MgCdSe2 [P3m1]
functional: r²SCAN
total-energy difference E − E_P-6m2: -89.04 meV/atom

SrAgAs [Immm]
functional: LDA
remark: doubtful: it includes the strain energy of another functional's geometry
total-energy difference E − E_P-6m2: 92.73 meV/atom